{"compound": "non-crystalline Ga2O3", "system": "Ga atom (neighbours O at 1.81, 1.83, 1.90 and 1.90 Å; nearest metal Ga at 3.02 Å; 4.14 Å from the defect) at interstitial H (charge 0; as H on metal; nearest metals Ga at 1.8 Å, Ga at 1.9 Å, Ga at 2.4 Å, Ga at 2.9 Å and Ga at 3.0 Å)", "method": "HSE06 on r2SCAN geometries", "remark": "a learned potential made the glass; the structure isn't a minimum in HSE06; this method's Ga and In couplings were 30 to 70% too small in two measured radicals; the isotropic part lacks core polarization; this form is never the stable one in HSE06", "isotropic ⁶⁹Ga hyperfine interaction A_iso [MHz]": 24.5, "⁶⁹Ga principal hyperfine coupling (smallest in magnitude) [MHz]": 21.5, "intermediate-magnitude ⁶⁹Ga A-tensor principal component [MHz]": 21.8, "largest-magnitude principal value of the ⁶⁹Ga hyperfine tensor [MHz]": 30.1}